When the reaction Si2H6* → 2 SiH3* on Ni/Si-terminated NiSi(111) precovered with 6.9 Cl per nm² (1.16 nm² cell) is calculated with optB88-vdW//rev-vdW-DF2 (remark: the same calculation in rev-vdW-DF2 missed its lab check on clean surfaces' barriers; the surface itself rearranges; the layer rearranges into a higher form than its reference, and a lower one may exist; only an estimate, as no saddle converged; it binds differently on the clean surface), the TS energy shift, covered minus clean surface, gas-referenced is 0.72 eV.
When the Cl-decorated V_N near the interface between Si3N4 and the polar Al0.25Ga0.75N surfaces (1.4 Å into the Al0.25Ga0.75N from interface 1, the metal face, (0001), of Al0.25Ga0.75N against Si3N4) is calculated with r²SCAN (remark: one site in one model; shallow levels aren't counted), the stable charge state across the Al0.25Ga0.75N band gap is 2 e.
When a Zn atom (neighbours O at 1.92, 2.06 and 2.13 Å; H at 1.56 Å; nearest metal Ga at 2.93 Å; 1.56 Å from the defect) at interstitial H (charge -1; as H on metal; nearest metals Zn at 1.6 Å, In at 2.4 Å, Ga at 2.9 Å, In at 3.0 Å and In at 3.0 Å) in a-InGaZnO (In:Ga:Zn = 4:1:1) is calculated with LAK on r²SCAN geometries (remark: such values missed their lab check; a learned potential made the glass; usually not the lowest form at this charge), the nuclear quadrupole coupling constant C_Q of ⁶⁷Zn is -39.2 MHz and the quadrupole asymmetry parameter η is 0.42.
When the carbon-carbon pair (C(N)–C(N)) in wurtzite AlN (charge +3, spin 1/2, about Cs symmetry, nucleus: Al with 3 N at 1.85 Å and 1 C at 2.24 Å, 3.15 Å from the atom with the most spin, mean of 2 alike) is calculated with r²SCAN on HSE06 geometries (remark: the isotropic part lacks core polarization), the isotropic ²⁷Al HFCC is 8.22 MHz and the ²⁷Al dipolar hyperfine coupling b (A_∥ = a_iso + 2b) is 2.69 MHz.
When strontium incorporated on the tungsten sublattice (Sr(W)) in tungstenite (WS2) (space group P6_3/mmc) is calculated with HSE06 (remark: not converged with the cell's size; a lower state may be missing), the (0/-) CTL above the VBM is 0.04 eV.
We ran G0W0@ωB97X-D3(BJ)//ωB97X-D3(BJ) on gaseous BMe2(OEt) (name: ethoxydimethylborane) and found that its E_B of occupied level 7 (numbered from the HOMO, degenerate levels grouped) is 14.2 eV, its E_B of occupied level 8 (numbered from the HOMO, degenerate levels grouped) is 14.4 eV, its E_B of occupied level 9 (numbered from the HOMO, degenerate levels grouped) is 14.7 eV, its E_B of occupied level 10 (numbered from the HOMO, degenerate levels grouped) is 15.0 eV, its E_B of occupied level 11 (numbered from the HOMO, degenerate levels grouped) is 16.4 eV and its E_B of occupied level 12 (numbered from the HOMO, degenerate levels grouped) is 17.6 eV.
We ran PBEsol on rescaled r²SCAN geometries on Cl at a vacancy trap site in Nb (space group Im-3m) (Cl next to 5 Nb, including the vacancy's formation, Cl taken from HCl with release of H2) (remark: not checked against measurements) and found that its E_sol (no ZPE) is 1.83 eV and its solution energy including r2SCAN zero-point energy is 1.82 eV.
When an O atom (bonded to 3 Ga; 2.82 Å from the defect) at interstitial H (charge -1; as H on metal; nearest metals Ga at 1.6 Å, Zn at 2.2 Å, Zn at 2.8 Å, Ga at 2.9 Å and Ga at 3.0 Å) in amorphous gallium-zinc oxide (5:1 Ga:Zn) is calculated with HSE06 on r²SCAN geometries (remark: such values missed their lab check; a learned potential made the glass; usually not the lowest form at this charge), the ¹⁷O quadrupole coupling C_Q (eQV_zz/h) is 6.01 MHz.
When the reaction NH2N(CH3)2(g) → NH2* + N(CH3)2* (dissociative adsorption; NH2 goes to the Sb atom and N(CH3)2 to the Ga atom) at two bonded surface atoms (bare Ga and bare Sb) on GaSb(110) clean surface (1.58 nm² cell) is calculated with rev-vdW-DF2//r²SCAN+rVV10 (remark: r2SCAN+rVV10 missed its lab check on barriers; its electronic state is in doubt), the activation energy from the adsorbed state is 1.30 eV, the ΔE_TS with reactants at infinite separation as reference is 0.17 eV and the E_a,rev is 1.42 eV.
We ran RPBE ΔSCF on r²SCAN+rVV10 geometries on a C atom (bonded to 2 H, C and Ga; one of 2 alike) of intact adsorbed GaEt3 on bare cubic TaN(100), distorted (coverage 0.65 per nm²) (remark: its lab check passed, but had no case like this; the thin slab distorts; the surface is metastable, as it has a lower form; the slab is probably too thin, so it may be 0.4 eV off; the hole is probably overscreened in this small cell) and found that its binding energy of the C 1s photoemission line (zero at the Fermi level, calibrated using one measured line) is 284.76 eV.
When the reaction [Cu(iPr-amd)]2(g) → 2 Cu(s) + 15/2 C(s) + 2 N2(g) + 17/2 CH4(g) (iPr-amd: N,N'-diisopropylacetamidinate) is calculated with RPBE//rev-vdW-DF2 (remark: this method missed its lab check, putting depositions too far uphill), the electronic energy of reaction is -5.37 eV, the reaction free energy at 200 °C with each gas at 1 bar is -12.48 eV, the reaction free energy at 300 °C with each gas at 1 bar is -13.78 eV and the reaction free energy at 400 °C with each gas at 1 bar is -15.06 eV.
We ran r²SCAN+rVV10 on the band of the O-H stretch of weakly hydrogen-bonded OH bonded to two Al (3 modes per cell) at the reacting site after the step O-H* + HfBr4 → O-HfBr3* + HBr on hydroxylated α-Al2O3(0001) surface with 15.3 bridging OH groups per nm² (1.4 nm² cell) (remark: such values missed their lab check in r2SCAN+rVV10; the product may have lower forms; rough for a hydrogen-bonded group) and found that its anharmonic vibrational frequency in the Morse approximation is 3481 cm^-1.